NaTlNiF6 (P-31c) / r2SCAN+U / largest phonon frequency in the Brillouin zone: 467 cm-1 / highest Γ-point LO phonon wavenumber: 467 cm-1 / centroid of the phonon DOS: 246 cm-1 / Debye temperature θD from the average phonon frequency: 473 K / max. phononic bandgap width: 25 cm-1 / E_ZPE: 45.8 meV/atom
Al1 K1 O8 Si3 (P-1, triclinic), p-type conduction / HSE06+SOC (remark: The holes are so heavy that they may hop rather than move in bands, which the calculation assumes) / S (600 K, doping 1e+18 cm⁻³): 766 μV K⁻¹ / S (600 K, doping 1e+19 cm⁻³): 568 μV K⁻¹ / S (600 K, doping 1e+20 cm⁻³): 369 μV K⁻¹ / S (600 K, doping 1e+21 cm⁻³): 167 μV K⁻¹